r2SCAN shifted to the HSE06 gap predicts that NaCa2HgF8 (Pmmm) has a long-wavelength refractive index of 1.88, an electronic contribution to the dielectric constant of 3.52, a 589 nm refractive index of 1.73, a Δn(λ → ∞) of 0.515, an optical birefringence at 589 nm of 1.543 and a photon energy at which the direct absorption coefficient reaches 1 μm⁻¹ of 1.31 eV.
r2SCAN+U shifted to the HSE06 gap predicts that LiVSi2O6 (P21/c) has a long-wavelength refractive index of 1.73, an electronic contribution to the dielectric constant of 2.99, a 589 nm refractive index of 1.75, a Δn(λ → ∞) of 0.060, an optical birefringence at 589 nm of 0.068 and an Abbe number Vd of 49.
r2SCAN shifted to the HSE06 gap gives BaSn2F11 (Cmmm) a long-wavelength refractive index of 1.38, an electronic contribution to the dielectric constant of 1.90, a 589 nm refractive index of 1.39, a Δn(λ → ∞) of 0.049, an optical birefringence at 589 nm of 0.055 and an Abbe number Vd of 66.
r2SCAN+rVV10 shifted to the HSE06 gap predicts that CsRbHgCl4 (P2_1/m) has a long-wavelength refractive index of 1.72, an electronic contribution to the dielectric constant of 2.97, a 589 nm refractive index of 1.76, a Δn(λ → ∞) of 0.032, an optical birefringence at 589 nm of 0.037 and an Abbe number Vd of 28.
r2SCAN shifted to the HSE06 gap gives K3NaV2O7 (C2/m) a long-wavelength refractive index of 1.77, an electronic contribution to the dielectric constant of 3.15, a 589 nm refractive index of 1.81, a Δn(λ → ∞) of 0.112, an optical birefringence at 589 nm of 0.119 and an Abbe number Vd of 29.
r2SCAN shifted to the HSE06 gap predicts that Cs3SrCa2F9 (P-3m1) has a long-wavelength refractive index of 1.49, an electronic contribution to the dielectric constant of 2.23, a 589 nm refractive index of 1.50, a Δn(λ → ∞) of 0.000, an optical birefringence at 589 nm of 0.000 and an Abbe number Vd of 89.
r2SCAN+U shifted to the HSE06 gap gives CaMnTi(PO4)3 (Cc) a long-wavelength refractive index of 1.79, an electronic contribution to the dielectric constant of 3.19, a 589 nm refractive index of 1.85, a Δn(λ → ∞) of 0.046, an optical birefringence at 589 nm of 0.052 and a photon energy at which the direct absorption coefficient reaches 1 μm⁻¹ of 2.76 eV.
r2SCAN shifted to the HSE06 gap predicts that KBS2 (potassium metathioborate) (R-3c) has a long-wavelength refractive index of 1.91, an electronic contribution to the dielectric constant of 3.65, a 589 nm refractive index of 1.98, a Δn(λ → ∞) of 0.345, an optical birefringence at 589 nm of 0.402 and an Abbe number Vd of 18.
r2SCAN+U shifted to the HSE06 gap gives W2(PO4)3 (P2_1/c) a long-wavelength refractive index of 1.91, an electronic contribution to the dielectric constant of 3.63, a 589 nm refractive index of 1.96, a Δn(λ → ∞) of 0.068, an optical birefringence at 589 nm of 0.079 and a photon energy at which the direct absorption coefficient reaches 1 μm⁻¹ of 1.45 eV.
r2SCAN shifted to the HSE06 gap predicts that CsAcNb2O7 (P4/mmm) has a long-wavelength refractive index of 2.02, an electronic contribution to the dielectric constant of 4.09, a 589 nm refractive index of 2.07, a Δn(λ → ∞) of 0.044, an optical birefringence at 589 nm of 0.038 and an Abbe number Vd of 31.
r2SCAN shifted to the HSE06 gap gives RbNdP4O12 (rubidium neodymium tetraphosphate) (C2/c) a long-wavelength refractive index of 1.60, an electronic contribution to the dielectric constant of 2.57, a 589 nm refractive index of 1.61, a Δn(λ → ∞) of 0.026, an optical birefringence at 589 nm of 0.027 and an Abbe number Vd of 78.
r2SCAN+rVV10 shifted to the HSE06 gap predicts that Fr2LiYbCl6 (Fm-3m) has a long-wavelength refractive index of 1.69, an electronic contribution to the dielectric constant of 2.86, a 589 nm refractive index of 1.72, an Abbe number Vd of 34, a photon energy at which the direct absorption coefficient reaches 1 μm⁻¹ of 3.51 eV and a calculated energy difference ΔE (absorption onset minus band gap) of 0.04 eV.